Formula, Space group, System, Method, Remark, Result
orthorhombic GaZrSe, "Pnma, orthorhombic", -, r²SCAN+rVV10, -, volume 19 Å^3/atom
tetragonal CaLa2S3F2, "P4/nmm, tetragonal", -, r2SCAN, -, theoretical density 4.64 g/cm³; formation energy with respect to competing phases 25 meV per atom; E_coh per atom 5.76 eV/atom
ZnO with dopant densities of 10^16.65 cm⁻³ for Li and 10^16 cm⁻³ for Bi after growth at 1300 °C with anion share 1, -, -, VASP (PBEsol), -, Fermi energy ε_F at a temperature of 300 K 0.208 eV; log10 dopant solubility [cm^-3] 21.48; supersaturation expressed as a chemical potential difference -0.359 eV
orthorhombic InAsO4, "Cmcm, orthorhombic", -, r²SCAN+rVV10, -, theoretical density 5.46 g/cm³; E_coh per atom 4.49 eV/atom
LAU-type SiO2 at 335 K and 0.8 bar, -, 20% Xe in Kr, VASP (rev-vdW-DF2), -, selectivity α 14.2
rhombohedral NaYTe2, "R-3m, rhombohedral", -, HSE06, -, computed energy band gap 1.9 eV
rhombohedral Ca2AlNbO6, "R-3, rhombohedral", -, r2SCAN, -, magnetic moment per atom 0.0 μ_B/atom
"arsenic-doped WS2 with a dopant concentration of 10^18 cm⁻³, grown at 900 °C and anion share 0.1", -, -, VASP (PBEsol), an upper limit, log10 of the compensating charge density in cm⁻³ 12